Relaxed structures from a DFT study of the gas-phase ligand exchange BCl2CH3 + Al(CH3)3 → BCl(CH3)2 + Al(CH3)2Cl

They can include metastable forms and fragments. Learned potentials proposed many of the starting structures.

The products' complex (1 Al, 1 B, 4 C, 2 Cl and 12 H atoms, singlet), relaxed in ωB97X-D3(BJ):
20
pbc="F F F"
C -1.056 -0.191 2.558
H -1.866 -0.796 2.125
H -0.56 -0.793 3.337
H -1.51 0.682 3.055
B 0.003 0.287 1.494
Cl 0.653 -1.347 0.481
Cl -1 1.213 -0.008
Al -0.108 -0.344 -1.429
C 1.392 0.447 -2.373
H 2.059 1.001 -1.692
H 2 -0.324 -2.877
H 1.051 1.152 -3.15
C 1.259 1.168 1.853
H 1.887 0.643 2.592
H 1.888 1.409 0.984
H 0.935 2.118 2.311
C -1.535 -1.414 -2.193
H -2.093 -0.852 -2.961
H -2.258 -1.736 -1.426
H -1.14 -2.322 -2.68
